Calculated properties

## monoclinic GeO4Si (space group C2, no. 5), at the lattice parameters of SnSiO4
HSE06@PBE results
calculated bandgap: 6.06 eV

## HfTi3Si4 (space group Pmmm), +6.75% shear strain between [001] and [100]
DFT-PBEsol results
mean distance to the closest neighbouring atom: 2.539 Å
minimum distance from Si to its nearest neighbors: 2.503 Å
maximum distance from Si to its first-shell neighbors: 2.895 Å

## trigonal PtS6SnTa (space group P3m1, no. 156)
rev-vdW-DF2 results
heat of formation: -0.69 eV/atom

## tetragonal BaFeLa2O5 (space group P4/mbm, no. 127)
PBE+U results
heat of formation: -3.12 eV/atom